Computed values

Zr₃TlC (space group #221) by r2SCAN, from the optical spectrum -> free-carrier plasma energy 3.11 eV
Na2LiI3Br2 (space group C2/m) by r2SCAN+rVV10 -> D_calc 3.98 g cm⁻³, formation energy ΔEcp relative to the most competing phases 54 meV/atom, crystal binding energy relative to isolated atoms 2.60 eV per atom
Sr₃Ca₃C₆S₂ (space group #4) by BEEF-vdW -> V/N 19.8 Å^3/atom
In₇GeIrO₈ (space group #216) by r2SCAN -> D_calc 7.57 g cm⁻³, formation energy ΔEcp relative to the most competing phases -25 meV/atom, crystal binding energy relative to isolated atoms 4.50 eV per atom
Br₃F (space group #8) by HSE06 -> calculated energy gap 2.96 eV
TiTcH (space group #123) by r2SCAN -> net spin moment 0.00 μ_B/atom
Ca2SnAsBr5 (space group P3m1) by HSE06 -> calculated energy gap 1.95 eV
calcium imide (space group #160) by r2SCAN+rVV10 -> conduction-band density of states effective mass 1.17 m_e, m*e along the lightest axis 0.43 m_e, electron effective mass in the heaviest direction 0.52 m_e, energy separation to the next conduction band at the CBM 4.59 eV, DOS effective mass md* for holes 1.32 m_e, hole effective mass in the lightest direction 0.78 m_e
NaAlTe₂ (space group #122) by HSE06 -> calculated minimum direct energy gap 3.09 eV, calculated energy gap including spin-orbit interaction 2.91 eV
Rb₂K₂CdP₂ (space group #166) by r2SCAN+rVV10 -> formation energy from the elements -0.44 eV per atom
wolframite-type ScNbO4 (space group P2/c) by PBEsol -> static dielectric constant κ 26.7
CdSb₇As (space group #156) by r2SCAN+rVV10, for the best-conducting or the mean polarisation -> ħω_p of the lowest plasmon (most conductive polarisation or polarisation average) 15.77 eV
boron phosphate (space group #8) by HSE06 -> formation energy from the elements -2.39 eV per atom
ZrW₃Tc₄ (space group #229) by PBEsol -> net spin moment 0.00 μ_B/atom
Sn₂SeI₂ (space group #164) by r2SCAN -> ion-clamped dielectric constant 10.12
ZnSiB₂O₆ (space group #3) by r2SCAN -> V/N 10.2 Å^3/atom